We ran DFT (r2SCAN) on the (110) facet of CuGeSr [I4$_{1}$md] (4.6 Å thin film) and found that its surface energy is 0.85 J/m2.
When BaSr2Ru3O9 [R3m] is calculated with SevenNet-0 (machine-learned potential), the formation energy is -1.79 eV/atom.